1. MnAu2Ga (Fm-3m): HSEsol atomic volume 16.2 Å³/atom
2. NbIr (P2_1/m): PBEsol e-ph coupling constant 0.658, electronic mean free path ℓ at 300 K 4.807 nm